{"formula": "Al8Re4Y", "sg": "I4/mmm", "xc": "r²SCAN", "cell volume per atom [A^3/atom]": 16.2}
{"formula": "HfO2: monoclinic HfO2 with 1 F and 2 H added, in charge state +1, structure d5f4a6", "xc": "PBEsol", "E − E_initial [eV]": -0.80}